First-principles data

compound	case	method	remark	result
gas-phase reaction Zr(OMe)4(py) → Zr(OMe)4 + pyridine	py: pyridine	a collision-limit estimate on ωB97M(2)//PBE0-D3(BJ)	not checked against measurements	log10 of an upper bound on the high-pressure rate constant in s⁻¹ at 200 °C 11.4; log10 of an upper bound on the high-pressure rate constant in s⁻¹ at 300 °C 12.5
gas-phase reaction WOCl4(NH2Me) → WOCl4 + MeNH2	-	a collision-limit estimate on r2SCAN-D4//PBE0-D3(BJ)	not checked against measurements	log10 of an upper bound on the high-pressure rate constant in s⁻¹ at 200 °C 7.2; log10 of an upper bound on the high-pressure rate constant in s⁻¹ at 300 °C 9.1; log10 of an upper bound on the high-pressure rate constant in s⁻¹ at 400 °C 10.4
gas-phase reaction [ZrI4]2 → 2 ZrI4	-	a collision-limit estimate on PBE0-D3(BJ)	not checked against measurements	log10 of an upper bound on the high-pressure rate constant in s⁻¹ at 200 °C 12.4
gas-phase reaction Ti(C5Me5)(OMe)3 → Ti(OMe)3 + C5Me5	-	a collision-limit estimate on CCSD(T)//PBE0-D3(BJ)	not checked against measurements	log10 of an upper bound on the high-pressure rate constant in s⁻¹ at 200 °C -11.0; log10 of an upper bound on the high-pressure rate constant in s⁻¹ at 300 °C -5.0; log10 of an upper bound on the high-pressure rate constant in s⁻¹ at 400 °C -0.9
gas-phase reaction TiI → Ti + I	-	a collision-limit estimate on ωB97M(2)//PBE0-D3(BJ)	not checked against measurements; a ground state's spin is unsure	log10 of an upper bound on the high-pressure rate constant in s⁻¹ at 200 °C -16.2; log10 of an upper bound on the high-pressure rate constant in s⁻¹ at 300 °C -10.9; log10 of an upper bound on the high-pressure rate constant in s⁻¹ at 400 °C -7.1
gas-phase reaction GeCl3(OSiMe3) → GeCl3 + OSiMe3	-	a collision-limit estimate on CCSD(T)//PBE0-D3(BJ)	not checked against measurements	log10 of an upper bound on the high-pressure rate constant in s⁻¹ at 200 °C -29.6; log10 of an upper bound on the high-pressure rate constant in s⁻¹ at 300 °C -20.9; log10 of an upper bound on the high-pressure rate constant in s⁻¹ at 400 °C -14.9
gas-phase reaction AlEt → Al + Et	-	a collision-limit estimate on ωB97M-V//PBE0-D3(BJ)	not checked against measurements	log10 of an upper bound on the high-pressure rate constant in s⁻¹ at 200 °C -13.8; log10 of an upper bound on the high-pressure rate constant in s⁻¹ at 300 °C -8.5; log10 of an upper bound on the high-pressure rate constant in s⁻¹ at 400 °C -4.7
the gas-phase reaction Ge(OSiMe3)4 → Ge(OSiMe3)3 + OSiMe3	-	a collision-limit estimate on PBE0-D3(BJ)	not checked against measurements	log10 of an upper bound on the high-pressure rate constant in s⁻¹ at 200 °C -29.4; log10 of an upper bound on the high-pressure rate constant in s⁻¹ at 300 °C -20.6; log10 of an upper bound on the high-pressure rate constant in s⁻¹ at 400 °C -14.4